Calculated properties

cesium rubidium yttrium selenide (CsRbY2Se4) (P-6m2, No. 187) / mBEEF (remark: doubtful: it includes the strain energy of another functional's geometry) / formation enthalpy -1.96 eV/atom
V-Fe-Pb compound VFe2Pb3 (Cmmm, No. 65) / GGA-PBEsol / formation enthalpy 0.34 eV/atom
Cu-Bi compound CuBi (Pmma, No. 51), two-dimensional crystal, number of layers: 1 / DFT-LDA / formation enthalpy 0.15 eV/atom
indium gallium oxide (InGaO2) (R-3m, No. 166) / OFR2 (remark: doubtful: it includes the strain energy of another functional's geometry) / formation enthalpy -1.55 eV/atom